DFT results

1. amorphous InGaZnO_x (In/Ga/Zn molar ratio 1/3/2), Zn atom (bonded to 4 O; to 5 O without the defect; 2.26 Å from the defect) at an O vacancy holding one H (charge +1; as H on metal; the missing O was bonded to 1 Ga and 3 Zn; nearest metals Ga at 1.7 Å, Zn at 2.1 Å, Zn at 2.1 Å, Zn at 2.3 Å and Ga at 3.0 Å): LAK on r2SCAN geometries (remark: such values missed their lab check; a learned potential made the glass) ⁶⁷Zn quadrupolar coupling constant C_Q -36.2 MHz
2. the reactant complex of the gas-phase protolysis WOCl4 + CH3OH → WO(CH3O)Cl3 + HCl, singlet: r2SCAN-D4//ωB97X-D3(BJ) (remark: not checked against measurements) relative enthalpy ΔH at 298 K (isolated reactants taken as zero) -69.5 kJ/mol
3. wurtzite Al0.67Sc0.33N alloyed with Y at 12.5% of the cation sites, stress-free, one quasi-random Al26Sc16Y6N48 cell: r²SCAN (remark: not checked against measurements) a-axis lattice constant 3.369 Å, c-axis lattice constant 5.027 Å
4. gas-phase reaction Fe(CO)4(SMe2) → Fe(CO)3(SMe2) + CO: PBE0-D3(BJ) length of the Fe-C bond to the dissociating ligand before dissociation 1.780 Å, total Mayer-Wiberg bond order to the leaving ligand 0.80, k_rel (relaxed force constant) of the bond undergoing dissociation 292 N/m, Q_Bader(L), L = leaving ligand, reactant geometry -0.24 e, De to unrelaxed fragments 231 kJ/mol
5. complex formed between MoF6 and SiCl3 prior to the gas-phase abstraction yielding MoF5 and SiCl3F, doublet: ωB97M-V//ωB97X-D3(BJ) (remark: not checked against measurements) relative enthalpy ΔH at 298 K (isolated reactants taken as zero) -5.9 kJ/mol
6. clean (110) surface of tungsten, inhibitor layer of (diethylamino)trimethylsilane (bound by SiMe3(NEt2) → SiC7H18N* + ½ H2), 1.48 nm² cell: RPBE//r2SCAN+rVV10 (remark: r2SCAN+rVV10 missed its lab check on layers' densities and losses; its electronic state is in doubt) reaction energy per added molecule from 2 to 2.7 per nm² 1.59 eV
7. substrate-free Hf0.5Zr0.5O2 film with a thickness of 6 cation layers, cut parallel to the (001) plane of the polar Pca21 crystal, polar axis c, Hf and Zr in alternate planes, 1×2 cell, with 2 × (OH⁻ added on the positive face and H⁺ added on the negative face), doped with 1 Sr for Hf and 1 O vacancy per 53 Å² cell, dopants in the outermost cation layer at the polarization's negative face: LDA on r2SCAN+rVV10 geometries (remark: not checked against measurements) ΔE_sol (host + rock-salt SrO → doped host + monoclinic HfO2) -1.633 eV per Sr
8. gas-phase CoCl2(OH2) fragmentation yielding CoCl2 and H2O: r2SCAN-D4//ωB97X-D3(BJ) (remark: not checked against measurements) bond dissociation energy D_0 0.67 eV
9. OH-covered Cu2O(100) (5.6 bridging OH per nm²), a model for native Cu oxide, reaction O-H* + Mo(NtBu)2(NMe2)2 → O-Mo(NtBu)(NHtBu)(NMe2)2* (Mo(NtBu)2(NMe2)2 = bis(tert-butylimido)bis(dimethylamido)molybdenum), 1.43 nm² cell, gas at 10 Pa: transition-state theory on HSE06-D3(BJ)//r2SCAN+rVV10 (remark: r2SCAN+rVV10 missed its lab check on sticking probabilities; a higher saddle may lie on the way; an unconfirmed saddle; from a constrained structure, not a true saddle; with estimated vibrations) log10 of the first-order rate constant for reaction of the adsorbed species, in s⁻¹, at 250 °C 3.1
10. Ge(100) (2×1) surface with two H per dimer, one on each dimer atom, reaction Ge-H* + SiH3(NiPr2) → Ge-SiH3* + HNiPr2 (ligand exchange on a hydrogen-ended surface), 1.28 nm² cell: rev-vdW-DF2//r2SCAN+rVV10 (remark: not checked against measurements) adsorption energy of the reactant before it reacts (negative values mean binding) -0.42 eV, E(separated products) − E(separated reactants) -0.18 eV, energy change from separated reactants to products still adsorbed on the surface -0.40 eV, E_des of the gaseous product 0.22 eV
11. a free-standing (10-10) film of 12 cation layers cut from α (corundum, R-3c) Al2O3, indexed on a 4.8 × 4.8 × 13.0 Å cell, with 3 × (O replaced by NH) on each face per 62 Å² cell: LDA on r2SCAN+rVV10 geometries (remark: not checked against measurements) specific surface energy (mean of both faces, relative to the crystal and free NH3 and H2O at 0 K) 2.95 J m-2, energy relative to the bulk α (corundum, R-3c) phase and free NH3 and H2O at 0 K 472.1 meV per cation, reaction energy relative to the bare film per O replaced by NH, with NH3 consumed and H2O released (negative if favorable) 0.449 eV
12. borosilicate glass with a 4:15 molar ratio of boron to silicon (model composition Si30B8O72), reaction B-O + NH3 → B-NH2 + H-O of one molecule with one B-O bond, at one 1.37 Å bond picked for a low transition state, with the attacked B bonded to 3 O, and the leaving O to 1 B and 1 Si at an angle of 124° to the bond: PBE0-D3(BJ) on r2SCAN+rVV10 geometries (remark: not checked against measurements; the glass is a bond-switching model) energy of the unreacted molecule adjacent to the bond vs. the isolated molecule and guest-free glass -1.07 eV
13. reaction C2H3(g) + e⁻ → CH2(g) + CH⁺(g) + 2e⁻, parent molecule: vinyl radical: CCSD(T)//ωB97X-D3(BJ) (remark: not checked against measurements) minimum energy thermochemically required for the reaction at 0 K 17.58 eV
14. the gas-phase oxidative addition RhCl(CO)2 + SiH2Cl2 → RhH(SiHCl2)Cl(CO)2: collision-limit rate theory on ωB97M-V//ωB97X-D3(BJ) (remark: this method missed its lab check on rates; no saddle was found, and the real rate may be far lower; may be far slower at low pressure) decadic logarithm of an upper limit on the reaction rate constant in cm³ per molecule per second at 100 °C in the high-pressure limit -9.6, decadic logarithm of an upper limit on the reaction rate constant in cm³ per molecule per second at 200 °C in the high-pressure limit -9.5, decadic logarithm of an upper limit on the reaction rate constant in cm³ per molecule per second at 300 °C in the high-pressure limit -9.5, decadic logarithm of an upper limit on the reaction rate constant in cm³ per molecule per second at 400 °C in the high-pressure limit -9.4
15. amorphous SiO2 with 4.1×10¹⁴ OH/cm², reaction O-H* + MoCp2H2 → O-MoH(C5H5)2* + H2 (MoCp2H2 = bis(cyclopentadienyl)dihydridomolybdenum) at a full inhibitor layer of bis(dimethylamino)dimethylsilane (bound by SiMe2(NMe2)2 + H* → SiC4H12N* + C2H7N; 2.1 per nm²), less one molecule per cell,, 1.45 nm² cell, gas at 10 Pa: transition-state theory on r2SCAN+rVV10 (remark: not checked against measurements; one patch of a glass that a learned potential made; the reference layer relaxed to a lower form; the slab has a lower form; with estimated vibrations) base-10 logarithm of the Arrhenius A factor for release of the gaseous product from the surface, in s⁻¹, at 250 °C 12.3, decadic logarithm of the rate constant for release of the gaseous product from the surface in s⁻¹ at 250 °C 12.4
16. amorphous InGaZnO_x (In/Ga/Zn molar ratio 1/2/1), O atom (bonded to 1 In and 2 Ga; 3.64 Å from the defect) (the higher in shift of 2 such) at interstitial H (charge -1; as a hydroxyl; nearest metals Ga at 2.5 Å, Ga at 2.6 Å, Zn at 2.6 Å, In at 2.8 Å and Ga at 2.8 Å): r²SCAN (remark: not checked against measurements; a learned potential made the glass; it may ionize in a larger cell; metals trap two of the electrons, and in HSE06 such forms are almost never as stable as charge +1; without the cell's charged background, about 0.2 eV higher per unit of positive charge; with the core hole its sign may differ) initial-state O 1s core-level binding energy shift relative to the O average in the defect-free film 0.15 eV, O 1s BE shift (initial state only, same atom, defective minus pristine) -0.04 eV
17. beta-Si3N4 (P63/m), Mg on Si's site, net spin 1 μB at charge -1 and 0 μB at charge -2: r²SCAN (remark: from an extrapolated curve; such values missed their lab check) Franck–Condon shift dFC in charge state -1, from the geometry of charge state -2 0.57 eV, Huang–Rhys S of the final charge state -1 after a vertical transition at the geometry of charge state -2 7.7
18. transition state for diffusion of H into the stepped Ru(10-15) surface, 1.0 H atoms/nm², between its most stable site on the surface and that up to 2.15 Å deep: rev-vdW-DF2 height h of H above the top atoms of the bare surface -1.75 Å, shortest d(H–Ru) 1.70 Å, net charge on hydrogen (Bader partitioning) -0.19 e
19. zinc blende gallium(III) arsenide (F-43m), V_As–Si_Ga pair, net spin 0 μB at charge 0 and 1 μB at charge -1: DD-r2SCAN (remark: the same atoms are lower as another defect; such barriers missed their lab check, and real ones can be far lower) ΔEb for electron capture, q = 0 (classical, from potential energy curves along the configuration coordinate) 0.03 eV, Marcus electron-capture barrier, q = 0 0.02 eV
20. cleavage of the Si–N bond of the silicon nitride cluster model Si(NH2)3-NHSi(NH2)3 by H3PO4 in aqueous solution, 3 further explicit waters, etchant at 1 mol/L, associative path: ωB97M-V/SMD//B3LYP-D4 (remark: this method missed its lab check) Eel(reactant complex) − Eel(separated reactants) -104.1 kJ/mol, electronic energy of the first transition state (Si-O bond formation) relative to the separated reactants -90.6 kJ/mol, relative electronic energy of the first intermediate (adduct, separated reactants = 0) -160.2 kJ/mol, electronic energy ΔE of the second TS (transfer of H) measured from the separated reactants -113.2 kJ/mol, ΔE_elec of INT2 (adduct) vs. separated reactants -147.1 kJ/mol, relative electronic energy of TS3 (Si-N scission, separated reactants set to zero) -126.5 kJ/mol
21. first intermediate in the cleavage of the In–O bond of the In2O3 cluster model In(OH)2(H2O)-OIn(OH)2(H2O) by H2PO4⁻ in water, 3 further explicit waters, etchant at 1 mol/L, a path on which the metal first binds the new group; at this point: with the bond whole and a new group other than water on the metal: B3LYP-D4/C-PCM In–O_LG distance (LG: leaving group) 2.194 Å
22. wurtzite Al0.67Sc0.33N with Y on 8.33% of the cation sites, (0001) film at +2% biaxial strain, one quasi-random Al28Sc16Y4N48 cell, lowest unconstrained path found for polarization reversal in 48 formula units: GGA-PBEsol (remark: not checked against measurements) polarization switching barrier 36.4 meV per formula unit
23. (110)-twinned MnP-type NiSi with Ni replaced by Ag at the twin boundary, 2.94 solute atoms per nm²: r2SCAN + Landauer transport (remark: this method missed its lab check on pure metals' clean boundaries; may not be converged) RA_doped − RA_clean 0.020 fΩ m², ASR (area-specific resistance) 1.20 fΩ m², average probability of electron reflection 42.0 %, Landauer G/A 0.3511 ×10¹⁵ S/m²
24. B3 aluminium phosphide, Sb_Al, neutral, 1e20 defects/cm³: r2SCAN + T-matrix and Boltzmann transport (remark: this method missed its lab check) κL reduction at 300 K 72 %, defect-induced thermal resistivity at 300 K 24 m K/kW
25. Ge–N bond cleavage in Ge(OH)3-NH2 (a cluster model of an oxidized germanium nitride surface) by HCl in aqueous solution, 3 further explicit waters, etchant at 1 mol/L, its parts already together, associative path: B3LYP-D4/C-PCM (remark: this method missed its lab check) Gibbs free energy at 25 °C of the upper point relative to the lower point (points taken from the ωB97M-V barrier) 32.7 kJ/mol
26. SiH3F* → SiH2F* + H* on the Si-terminated NbSi2(10-12) surface: optB88-vdW//rev-vdW-DF2 (remark: the same calculation in rev-vdW-DF2 missed its lab check) forward barrier Ea,fwd, referenced to the adsorbed reactant 0.07 eV, transition-state energy relative to the gas-phase reactant -0.78 eV
27. F-covered Ir(111) at a coverage of 5.2 F atoms/nm², starting from the clean surface, removal of one surface atom as IrF(g), 0.76 nm² cell: r2SCAN+rVV10 (remark: not checked against measurements; an upper bound) energy of removal at the most favourable site found, using surface ligands where any are needed 8.17 eV
28. aqueous equilibrium [Ce(H2O)9]⁴⁺ + NH3 ⇌ [Ce(NH3)(H2O)8]⁴⁺ + H2O: ωB97M-V/SMD//B3LYP-D4 with no outer waters (remark: this method missed its lab check; the method's mean absolute error on like measurements is 8.1 log units) lg K for complex formation at 25 °C 2.8, standard-state reaction Gibbs free energy (25 °C) -15.9 kJ/mol
29. Al/Co-terminated CoAl(110) with one Al atom 2.1 Å below the surface replaced by Ge: rev-vdW-DF2 (remark: this method missed its lab check on pure metals) Ge_Al defect formation energy with chemical potentials from solid Ge and solid Al 0.57 eV, segregation energy relative to the equivalent site 4.1 Å below the surface (negative if this site is favored) -0.25 eV
30. rutile TiO2 with 2 Al_Ti and 1 V_O per 8-f.u. cell, lowest arrangement found, (100) film clamped to the lattice of RuO2, space group P1, the ideal rutile cell's axes, single domain at 0 K and fixed strain: r2SCAN+rVV10 with PBEsol's Born charges and ε∞ (remark: this method missed its lab check; functionals give different space groups; the cell is polar, so this may be a frozen ferroelectric's response; undoped rutile TiO2 comes out much too soft) lowest eigenvalue of ε(0) 28.8, middle eigenvalue of the static dielectric tensor 31.8, static dielectric constant εs (largest principal component) 67.0
31. titanium monoaluminide (P4/mmm), free-standing (111) slab, 0.92 nm thick,, indices of the four-atom cell, 4 atomic layers, 300 K, current along [11-2]: PBEsol on rescaled r2SCAN geometries (remark: not checked against measurements; functionals differ widely on its moments) conductance per unit width in the ballistic limit (Fermi energy shifted by -0.2 eV) 6.95 G₀/nm, conductance per unit width in the ballistic limit (Fermi energy shifted by -0.1 eV) 7.01 G₀/nm, conductance per unit width in the ballistic limit (Fermi energy shifted by +0.1 eV) 6.06 G₀/nm, conductance per unit width in the ballistic limit (Fermi energy shifted by +0.2 eV) 6.54 G₀/nm
32. O-loss channel forming WCl4⁻ in DEA to gaseous WOCl4: ωB97M-V//ωB97X-D3(BJ) (remark: not checked against measurements; unsure, as CCSD(T) disagrees) minimum energy thermochemically required for the reaction at 0 K 3.52 eV